First-principles data

a single Mg adatom on monolayer h-BN / DFT (PBEsol) (remark: the same calculation in r2SCAN+rVV10 missed its lab check on metal adatoms) / Ead, free-atom reference (negative for exothermic adsorption) -0.066 eV
one adsorbed Si atom on an Ir(110) substrate / r2SCAN+rVV10 (remark: not checked against measurements; the program warned about an electronic state; the slab's magnetism may be an artefact) / Ead, free-atom reference (negative for exothermic adsorption) -6.963 eV
a single Ru adatom on Cu(111) with a quarter monolayer of Cl / DFT (PBEsol) (remark: the same calculation in r2SCAN+rVV10 missed its lab check on metal adatoms; a lower site may have been missed; the adatom is metastable, as it's lower once it enters or rearranges the surface; the added element's arrangement is assumed) / Ead, free-atom reference (negative for exothermic adsorption) -5.131 eV
one adsorbed Ge atom on an W(211) substrate / DFT (PBEsol) (remark: not checked against measurements) / Ead, free-atom reference (negative for exothermic adsorption) -5.960 eV
one adsorbed Cl atom on an Hf(0001) substrate / DFT (PBEsol) (remark: not checked against measurements) / Ead, free-atom reference (negative for exothermic adsorption) -5.264 eV
single adatom of Co on Mo(110) with one quarter of its top-layer sites taken by Pt / DFT (PBEsol) (remark: the same calculation in r2SCAN+rVV10 missed its lab check on metal adatoms; functionals disagree on its spin; the added element's arrangement is assumed) / Ead, free-atom reference (negative for exothermic adsorption) -5.198 eV
one adsorbed P atom on an Ru(0001) substrate / r2SCAN+rVV10 (remark: not checked against measurements) / Ead, free-atom reference (negative for exothermic adsorption) -5.797 eV
one adsorbed Si atom on an Nb(100) substrate / r2SCAN+rVV10 (remark: not checked against measurements) / Ead, free-atom reference (negative for exothermic adsorption) -6.928 eV
a single Ir adatom on monolayer MoSe2 / DFT (PBEsol) (remark: the same calculation in r2SCAN+rVV10 missed its lab check on metal adatoms) / Ead, free-atom reference (negative for exothermic adsorption) -3.756 eV
one adsorbed Ta atom on an Au(111) substrate / DFT (PBEsol) (remark: the same calculation in r2SCAN+rVV10 missed its lab check on metal adatoms; the adatom is metastable, as it's lower once it enters or rearranges the surface) / Ead, free-atom reference (negative for exothermic adsorption) -5.105 eV
a single Bi adatom on Si(111), with one F on each top Si atom / rev-vdW-DF2 (remark: the same calculation in r2SCAN+rVV10 missed its lab check on metal adatoms; the adatom is metastable, as it's lower once it enters or rearranges the surface; an idealized termination) / Ead, free-atom reference (negative for exothermic adsorption) -0.191 eV
a single In adatom on bare β-Si3N4(0001) / DFT (PBEsol) (remark: the same calculation in r2SCAN+rVV10 missed its lab check on metal adatoms; the adatom is metastable, as it's lower once it enters or rearranges the surface; the surface is metastable, as it has a lower form) / Ead, free-atom reference (negative for exothermic adsorption) -2.966 eV
single Cu adatom on 1.5%-biaxially-tensile-strained graphene / DFT (PBEsol) (remark: the same calculation in r2SCAN+rVV10 missed its lab check on metal adatoms) / Ead, free-atom reference (negative for exothermic adsorption) -0.616 eV
one adsorbed Pb atom on an Al(100) substrate / RPBE (remark: the same calculation in r2SCAN+rVV10 missed its lab check on metal adatoms) / Ead, free-atom reference (negative for exothermic adsorption) -3.093 eV
one adsorbed Al atom on an Ta(100) substrate / DFT (PBEsol) (remark: the same calculation in r2SCAN+rVV10 missed its lab check on metal adatoms) / Ead, free-atom reference (negative for exothermic adsorption) -4.477 eV
a single Ni adatom on monolayer WS2 under 1.5% of biaxial tension / rev-vdW-DF2 (remark: the same calculation in r2SCAN+rVV10 missed its lab check on metal adatoms; the program warned about an electronic state) / Ead, free-atom reference (negative for exothermic adsorption) -3.224 eV